DFT results

solid Mn(C2H12B2N)2 (C2H12B2N has SMILES [BH3-][N+]([BH3-])(C)C), molecular crystal, space group I-42d, 4 formula units per primitive cell
functional: r2SCAN+rVV10//rev-vdW-DF2
remark: the same calculation in rev-vdW-DF2 missed its lab check on differences between like compounds; melting and decomposition are ignored
log₁₀(P_sat/Pa) at 25 °C: -1.1
log₁₀(P_sat/Pa) at 50 °C: 0.2
log₁₀(P_sat/Pa) at 100 °C: 2.2
log₁₀(P_sat/Pa) at 150 °C: 3.7
temperature at which the vapour pressure of the solid reaches 1 Torr: 370 K

solid Zr2(C6H15NSi)2(NMe2)4 (C6H15NSi has SMILES CC(C)(C)[Si](C)(C)[N-2]), molecular crystal, space group P21/c, 2 formula units per primitive cell
functional: r2SCAN+rVV10//rev-vdW-DF2
remark: the same calculation in rev-vdW-DF2 missed its lab check on differences between like compounds; melting and decomposition are ignored
log₁₀(P_sat/Pa) at 125 °C: -0.7
log₁₀(P_sat/Pa) at 175 °C: 1.6
log₁₀(P_sat/Pa) at 225 °C: 3.4